{"compound": "Sn3SiCGe3", "space_group": "Amm2", "method": "GGA-PBEsol", "remark": "doubtful: the cell and its end members may not have kept one structure", "mixing enthalpy with respect to Amm2 Si4CGe3 and Amm2 Sn4CGe3 [meV/atom]": 31.25}